First-principles data

Q³ α-cristobalite SiO2(101) surface (4.9 SiOH nm⁻²), band of the bend of OH bonded to Si (mixed with the Si-O stretch of O bonded to Mg and Si; one mode per cell) at the reacting site after the step O-SiMe3* + MgCp2 → O-Mg(C5H5)* + Si(C5H5)Me3 (earlier: SiMe3(NMe2) binds at O-H and loses NMe2 as HNMe2), 1.6 nm² surface cell / r2SCAN+rVV10 (remark: such values missed their lab check in r2SCAN+rVV10; the product may have lower forms) / harmonic vibrational wavenumber ν̃: 1034 1/cm
(0001) surface of β-Si3N4 bearing 6.0 NH2 and 6.0 NH per square nanometer, band of the N-H stretch of hydrogen-bonded NH2 bonded to Si (the lower in wavenumber of 2 such; one mode per cell) at the reacting site after the step N-Hf(NH2)(NMe2)2* + NH3 → N-Hf(NH2)2(NMe2)* + HNMe2 (earlier: Hf(NMe2)4 binds at N-H and loses NMe2 as HNMe2, then NH3 replaces the grafted group's NMe2 with NH2, releasing HNMe2), 1.5 nm² surface cell / r2SCAN+rVV10 (remark: such values missed their lab check in r2SCAN+rVV10; the product may have lower forms) / harmonic vibrational wavenumber ν̃: 3363 1/cm / harmonic wavenumber ν̃ of the deuterated analogue (D instead of H): 2441 1/cm